Computed values

Formula & Symmetry & Functional & G [GPa] & Young's modulus [GPa] \\
\hline
Ba$_{4}$PdPt$_{3}$Si$_{4}$ & R3, no. 146 & DFT (r2SCAN) & 30 & 80 \\